Computed values

wurtzite AlN (space group P63mc), Ca on Al's site next to O on N's site, charge +1, spin 1/2, about C1 symmetry | r2SCAN on HSE06 geometries | net spin on all the Al atoms: 0.00 electrons | net spin on all the Ca atoms: 0.05 electrons | net spin on all the N atoms: 0.95 electrons | net spin on all the O atoms: 0.00 electrons
θ-Al2O3 (space group C2/m, #12), defect pair of a Mg atom occupying an Al lattice site and a N atom occupying an O lattice site (Mg_{Al}–N_{O}), charge state +1, S = 1/2, at the O site coordinated by 3 Al (mean bond length 1.83 Å) and the Al site coordinated by 6 O (mean bond length 1.93 Å), approximately C1 symmetry | r2SCAN on HSE06 geometries | net spin on all the Al atoms: 0.00 electrons | net spin on all the Mg atoms: 0.01 electrons | net spin on all the N atoms: 0.71 electrons | net spin on all the O atoms: 0.28 electrons